Crystal	Symmetry	Functional	Volume per atom [Å³ per atom]
La2NiIr	Fm-3m	DFT-r2SCAN	22.6
rhombohedral Si₅O₂₅As₆	R3̄	DFT-r2SCAN	13.1
monoclinic Rh₃Te₄	C2/m	DFT-r2SCAN	22.2
tetragonal EuLaSb	I4/mmm	r²SCAN+rVV10	32.2